DFT results

formula & symmetry & case & theory & remark & result \\
\hline
LiIr2O4 & Fd-3m & - & r²SCAN & - & volume 11.5 Å³/atom \\
NaLaGd$_{6}$Zr$_{2}$N$_{10}$ & P$\bar{6}$m2, hexagonal & - & r²SCAN & the magnetic order is undecided & largest atomic moment 6.92 μB; magnetisation 1.64 T; lead of parallel spins over the best other order 0.0 meV per magnetic atom \\
IrSn3 & Cmce & - & r²SCAN & - & shear modulus 57 GPa; Young's modulus 144 GPa \\
Rb$_{8}$WMo$_{8}$Sb$_{6}$TeO$_{48}$ & P1, triclinic & ($\bar{1}$11) slab & r²SCAN & - & surface energy 0.58 J/m2 \\
BaMgH3Br & Pnma & - & r2SCAN0 & - & computed band gap 5.41 eV \\
KNaAl$_{2}$Te$_{2}$S$_{2}$ & P$\bar{1}$, triclinic & - & r2SCAN+rVV10 & - & formation energy -1.15 eV/atom \\
W$_{3}$Re & Cmmm, orthorhombic & (001) slab & r²SCAN & - & adsorption energy of whole H2O in r2SCAN -0.62 eV \\
CsCuTiSeS$_{2}$ & P2$_{1}$, monoclinic & - & r2SCAN+rVV10 & - & volume 26.7 Å³/atom \\
CaMg$_{3}$ZnO$_{5}$ & R3m, rhombohedral & - & r2SCAN+rVV10 & - & formation energy -2.73 eV/atom \\
Nd$_{2}$Ni$_{12}$P$_{7}$ & P$\bar{6}$, hexagonal & - & r²SCAN & 4f levels left out & computed band gap 0.00 eV \\
ordered RhIn$_{0.75}$Al$_{0.25}$ & P2/m, monoclinic & - & r²SCAN & - & net magnetic moment 0.00 μB/atom \\
Tl4ZrTe4 & R-3 & (11-20) surface & r2SCAN+rVV10 & - & ionization energy 4.25 eV \\